Computed values

Task: estimate the DFT-HSE06 result for a (0001) slab of rhombohedral TaRh₃ intermetallic [#166] (11.0 Å thick) (remark: doubtful: it includes the strain energy of another functional's geometry).
Answer: surface energy per unit area 2.60 J/m^2

Task: estimate the DFT-HSE06 result for infinite-layer BaCuO₂.
Answer: density of states within about 0.4 eV of the Fermi energy 0.151 states/eV per atom, isotropic shear modulus μ (Hill approximation) 59.84 GPa, Hill Young's modulus E_H 151.5 GPa, stiffness matrix element C11 197.0 GPa, stiffness matrix element C12 99.66 GPa and stiffness matrix element C13 52.84 GPa

Q: What does DFT-PBEsol give for lead on the germanium site in tetragonal titanium germanide (Ti₂Ge) [#139] (1-in-10 replacement)?
A: The density of states within about 0.4 eV of the Fermi energy is 0.929 states/eV per atom.

Q: What does DFT-PBEsol give for the (110) surface of La8Zn [I4/mmm] (22.6 Å film)?
A: The density of states within about 0.2 eV of the Fermi energy is 1.451 states/eV per atom.

Q: What does DFT-HSE06 give for a neutral missing boron atom (site 1 of 2) in orthorhombic calcium chromium boride (CaCr₂B₆) [#71] (relative to the pure elements, supercell of 27 atoms) (remark: doubtful: it includes the strain energy of another functional's geometry)?
A: The E_f is 1.74 eV.

Task: estimate the DFT (LDA) result for arsenic on the selenium site (next to 4 Ca) in orthorhombic barium calcium magnesium selenide (BaCa₂MgSe₄) [#63] (1-in-16 replacement).
Answer: theoretical ε(lowest unoccupied) − ε(highest occupied) 0.124 eV

Q: What does HSE12s give for a neutral Sr vacancy (12-fold site) in Sr6RhGa2 [P31m] (27-atom cell)?
A: The density of states within about 0.4 eV of the Fermi energy is 0.574 states/eV per atom.

Task: estimate the DFT-PBEsol result for the (100) surface of TaB [Cmcm] (4.9 Å film).
Answer: theoretical E_g 0.00 eV
In experiments on bulk TaB (Cmcm), the band gap is 0 eV (a metal, no gap).

Q: What does HISS give for barium on the lanthanum site in monoclinic lanthanum yttrium lutetium oxide (La₂YLuO₆) [#14] (1-in-8 replacement)?
A: The theoretical widest DOS gap near the Fermi level E_F is 4.816 eV, the theoretical ε(lowest unoccupied) − ε(highest occupied) is 2.305 eV, the total magnetic moment per cell is 1 μB and the maximum local spin moment is 0.845 μB.

Q: What does BLYP give for a (111) slab of cubic thallium rhenium chloride (Tl₂ReCl₆) [#225] (11.2 Å thick) (remark: not the ground state)?
A: The net magnetic moment μ is 0.33 μB per atom.

Task: estimate the DFT (LDA) result for monoclinic magnesium yttrium carbide (Mg₂Y₆C) [#12] (remark: doubtful: it includes the strain energy of another functional's geometry).
Answer: formation energy -0.13 eV per atom

Q: What does DFT-HSE06 give for a (001) slab of orthorhombic Y₂Pt intermetallic [#62] (4.4 Å thick)?
A: The workfunction is 2.52 eV.

Q: What does rVV10 give for a neutral sulfur-on-tungsten antisite defect (site 2 of 2) in trigonal ordered NbWS₃.₅Te₀.₅ [#156] (36-atom simulation cell) (remark: doubtful: the cells may differ in a second way, such as a distortion that only some of them made, so their differences needn't come from the stated change)?
A: The density of states within about 0.4 eV of the Fermi energy is 0.409 states/eV per atom.

Task: estimate the SevenNet-l3i5 (machine-learned potential) result for monoclinic Ir₂Pt₂Ni intermetallic [#12].
Answer: formation energy 0.08 eV per atom

Q: What does DFT-HSE06 give for hydrogen on the oxygen site (site 5 of 5) in α-MoNiO₄ (1-in-16 replacement)?
A: The unit-cell parameter a is 9.617 Å, the b lattice parameter is 8.662 Å, the cell length c is 7.707 Å, the average nearest-neighbor distance at the 2-coordinate dopant site is 1.894 Å and the change in average atomic volume is -0.638 %.

Task: estimate the DFT-PBEsol result for rhombohedral silver copper fluoride (Ag₃CuF₈) [#166].
Answer: maximum local spin moment 0.709 μB

Q: What does DFT-PBEsol give for a neutral H interstitial in InCdGaF6 [P312] (27-atom cell)?
A: The total magnetic moment per cell is 1 μB and the maximum local spin moment is 0.202 μB.

Task: estimate the DFT-r2SCAN result for Bi substituting for Mg in MgGa2Te4 [I-4] (1 in 5).
Answer: unit-cell parameter a 6.371 Å, cell length c 11.56 Å, average nearest-neighbor distance at the 4-coordinate dopant site 3.057 Å and change in average atomic volume 2.550 %

Task: estimate the DFT-r2SCAN result for neutral interstitial barium in monoclinic B₂Ba₂MgS₆ [#12] (relative to the pure elements, supercell of 33 atoms) (remark: doubtful: two programs disagree under PBEsol).
Answer: E_f -0.62 eV

Q: What does DFT-PBEsol give for rhombohedral lanthanum ruthenium aluminum oxide (La₂RuAlO₆) [#148]?
A: The net magnetic moment μ is 0.10 μB per atom.

Task: estimate the DFT-HSE06 result for a (110) slab of orthorhombic gallium aluminum phosphide (GaAl₂P₃) [#36] (7.6 Å thick).
Answer: EA 3.59 eV

Task: estimate the PBEsol+DMFT result for Zn substituting for Ir (site 2 of 3) in Ir3Co4Pt [P4mm] (16.7% Zn).
Answer: largest lasting magnetic moment of any d shell in the paramagnetic regime 1.054 μB and largest instantaneous d-shell moment m_inst 1.684 μB

Q: What does DFT-HSE06 give for orthorhombic Sb₃Te₄ [#65]?
A: The theoretical E_g is 0.00 eV.

Task: estimate the N12-SX result for a (0001) slab of hexagonal TiZn₃ intermetallic [#194] (6.4 Å thick) (remark: doubtful: it includes the strain energy of another functional's geometry).
Answer: surface energy per unit area 1.74 J/m^2